Simulation summary

Q: What does HISS give for a Si DB (three C back bonds) with the DB atom replaced by Sb near the interface of SiO2 on the (0001) and (000-1) faces of 4H-SiC (interface 1 (SiO2 on the silicon face, (0001), of 4H-SiC), 0.8 Å into the 4H-SiC) (remark: one site in one model; shallow levels aren't counted)?
A: The stable charge with the Fermi level at the VBM of 4H-SiC is 1 e and the stable charge with the Fermi level at the CBM of 4H-SiC is 0.00 e.